## Re(0001) with 1.0 O per nm² on its terrace, etch step *ReO + *O → ReO2(g) (the Re is an adatom, and takes O from the terrace), 1.05 nm² cell
r²SCAN+rVV10 results
rhenium-oxygen distance in the transition-state geometry, for the bond that forms: 2.72 Å
Re–O separation at the saddle point (shortest of 3 bonds broken in the reaction): 2.03 Å
Re–O separation at the saddle point (longest of 3 bonds broken in the reaction): 2.07 Å
lower bound on the imaginary frequency of the transition state: 82 cm^-1